r2SCAN+D3(BJ) gives Pt2AgCu4 [R3m] a volume of 13.3 Å³/atom.